Computed values

- a shorted capacitor of wurtzite AlN (0001) between Al(111) electrodes, 8 cation planes thick, fcc Al strained to fit the film, abrupt single-domain model, polarized from bottom to top, with one N vacancy in the layer of cation plane 7 from the bottom, one per 58 Å², neutral cell: LDA on r2SCAN+rVV10 geometries (remark: not checked against measurements; an electrode reconstructed) vacancy formation energy E_f (N₂ reference at 0 K, no correction) 5.41 eV
- zero-bias MIM junction of FE HfO₂(111) (Pca2_1) with Ru(0001) on both sides, 6 cation planes thick, hcp Ru strained to fit the film, abrupt single-domain model, polarization counted from cubic fluorite, polarized from bottom to top, with one O vacancy just under cation plane 2 from the bottom (by its place in the cubic fluorite), on a site that is threefold in the bulk, one per 45 Å², neutral cell: PBEsol on r2SCAN+rVV10 geometries (remark: not checked against measurements; includes a local reversal of the film's polarization; the defect may be spread over several sites; includes a slide or shear of the stack) vacancy formation energy E_f (O₂ reference at 0 K, no correction) 4.88 eV
- short-circuited Pt/o-Hf₀.₅Zr₀.₅O₂/Pt heterostructure (polar Pca2_1 phase, all layers (111)-oriented), 6 cation planes thick, ordered alloy, fcc Pt strained to fit the film, abrupt single-domain model, polarization counted from cubic fluorite, polarized from bottom to top, with one O vacancy just above cation plane 1 from the bottom (by its place in the cubic fluorite), on a site that is fourfold in the bulk, one per 45 Å², neutral cell: r2SCAN+rVV10 (remark: not checked against measurements; an electrode reconstructed; includes a local reversal of the film's polarization) vacancy formation energy E_f (O₂ reference at 0 K, no correction) 3.72 eV
- zero-bias MIM junction of FE ZrO₂(111) (Pca2_1) with Ru(0001) on both sides, 6 cation planes thick, hcp Ru strained to fit the film, abrupt single-domain model, polarization counted from cubic fluorite, polarized from bottom to top, with one O vacancy just under cation plane 2 from the bottom (by its place in the cubic fluorite), on a site that is threefold in the bulk, one per 46 Å², neutral cell: LDA on r2SCAN+rVV10 geometries (remark: not checked against measurements; includes a local reversal of the film's polarization; the defect may be spread over several sites; includes a slide or shear of the stack) vacancy formation energy E_f (O₂ reference at 0 K, no correction) 5.03 eV
- a shorted capacitor of wurtzite Al0.67Sc0.33N (0001) between Al(111) electrodes, 8 cation planes thick, ordered alloy with zigzag chains of the rarer cation, fcc Al strained to fit the film, abrupt single-domain model, polarized from bottom to top, with one N vacancy in the layer of cation plane 7 from the bottom, one per 55 Å², neutral cell: PBEsol on r2SCAN+rVV10 geometries (remark: not checked against measurements; an electrode reconstructed) vacancy formation energy E_f (N₂ reference at 0 K, no correction) 4.20 eV